Calculated properties

A W-on-Ga substitution (W_Ga) in β-Ga2O3 (charge +1, spin 1, on the Ga site with 6 O at a mean 2.00 Å, about C1 symmetry, nucleus: Ga with 4 O at 1.83 to 1.85 Å, 3.38 Å from the atom with the most spin) was studied in PBEsol on HSE06 geometries, where its ⁶⁹Ga quadrupole coupling constant equals 15.4 MHz and its atomic spin population (Voronoi partitioning) equals 0.009 electrons.